Computed values

MnO (space group R-3m), neutral O vacancy, 28-atom cell by DFT-PBE -> net spin magnetisation per cell 0.000 μ_B, largest single-site spin moment (m_max) 4.328 μ_B
TiSn2S4Se2 (space group Cm, #8), Cl substituting for Se (Cl_Se) (next to 1 Sn and 2 Ti), doped with 25% chlorine by vdW-DF (remark: doubtful) -> net spin magnetisation per cell 0.012 μ_B, largest single-site spin moment (m_max) 0.004 μ_B
InGaSeTe (space group R3m, #160), neutral Te antisite on the In site (Te_In), 28-atom supercell, +1% in-plane biaxial strain, (0001)-oriented in the ordered crystal's frame by DFT (LDA) (remark: doubtful) -> net spin magnetisation per cell 0.185 μ_B, largest single-site spin moment (m_max) 0.056 μ_B
wurtzite AlN (space group P63mc), neutral Al vacancy, 36-atom cell by DFT-r2SCAN -> net spin magnetisation per cell 3 μ_B